Simulation summary

- elementary step HI(ads) + Br(ads) → HBr(ads) + I(ads) on Mo(110): RPBE//rev-vdW-DF2 activation barrier from reactants adsorbed at infinite separation 0.24 eV